[r2SCAN meta-GGA] low-density a-InGaZnO4 model with ρ = 5.24 g·cm⁻³, H atom (neighbours Zn at 1.67 Å (which has 3 O), In at 1.89 Å (2 O); nearest O at 2.85 and 2.98 Å) at an O vacancy holding one H (charge -1; as H on metal; the missing O was bonded to 2 In and 2 Zn; nearest metals In at 1.5 Å, In at 2.1 Å, Zn at 2.5 Å, Zn at 2.6 Å and Ga at 3.9 Å) (remark: such values missed their lab check, which had only other elements; a learned potential made the glass; metals trap two of the electrons, and in HSE06 such forms are almost never as stable as charge +1): C_Q(²H) = 0.076 MHz, η (EFG) = 0.11